Computed values

crystal & system & theory & remark & result \\
\hline
unsupported (101) nanosheet comprising 5 cationic layers of t-Hf$_{0.5}$Zr$_{0.5}$O$_2$ (P42/nmc) & clean slab, Hf and Zr on alternating planes, indexed to a 3.6 × 3.6 × 5.2 Å bulk cell & r2SCAN+rVV10 & not checked against measurements; the k-mesh can miss a band edge & ionisation potential averaged over the two faces 7.14 eV; electron affinity E$_{vac}$ − E$_C$ (avg. of both sides) 2.76 eV; calculated band gap (counting any surface states) 4.38 eV \\
freestanding HfO$_2$ membrane with (001) faces and 6 cation layers, derived from the polar oIII polymorph (Pca2_1) & P along c, 1 Cl⁻ added to the P+ surface and 1 H⁺ to the P− surface per 26 Å² & r2SCAN+rVV10 & the same calculation in HSE06 missed its lab check; sensitive to the arrangement of H; the k-mesh can miss a band edge & depth of the bulk valence band maximum below the vacuum level of the positive polar face 7.28 eV; IP (bulk VBM, P⁻ surface) 6.88 eV \\
a free-standing (101) film of 2 cation layers cut from tetragonal (P42/nmc) ZrO2 & indexed on a 3.6 × 3.6 × 5.2 Å cell, in-plane lattice relaxed, with areas as cut, bare & one-shot HSE06 on r2SCAN+rVV10 orbitals and geometries & not checked against measurements; the film left that phase as it relaxed, and what it became depends on the search; the k-mesh can miss a band edge & ionisation potential averaged over the two faces 8.50 eV; electron affinity E$_{vac}$ − E$_C$ (avg. of both sides) 2.71 eV; calculated band gap (counting any surface states) 5.80 eV \\
freestanding (001)-oriented film of θ-phase Al$_2$O$_3$ (C2/m, 6 cation layers thick) & indexed on a 11.8 × 2.9 × 5.6 Å cell, 2×1 cell, with 2 × (O replaced by 2 F) on each face per 34 Å² cell & one-shot HSE06 on r2SCAN+rVV10 orbitals and geometries & this method missed its lab check; the k-mesh can miss a band edge & ionization energy (IE) from the bulk VBM to the mean vacuum level of the two faces 10.99 eV \\
free-standing (001)-oriented anatase TiO$_2$ film (I41/amd, 6 cation layers thick) & 6 adsorbed HF per face in a 2×2 cell (57 Å²) & one-shot HSE06 on r2SCAN+rVV10 orbitals and geometries & this method missed its lab check; some molecules are loosely bound and turn easily; sensitive to the arrangement of H; the k-mesh can miss a band edge & ionization energy (IE) from the bulk VBM to the mean vacuum level of the two faces 8.56 eV \\